Calculated properties

DFT (r2SCAN) predicts that a neutral Sc monovacancy in La1 Sc1 Zn2 (space group P4/mmm, no. 123) (32-atom cell, μ_i = μ_i(pure element)) has a formation energy E_f of 2.2 eV.